According to rev-vdW-DF2//r2SCAN+rVV10, a neutral Se atom on Ge's site in Cl-passivated Ge(110) (in-plane supercell area 1.36 nm²) (remark: r2SCAN+rVV10 missed its lab check; includes the strain of a crowded layer; the dopant has lost some of that site's bonds) has a total-energy difference E_2nd layer − E_6th layer of -1.19 eV.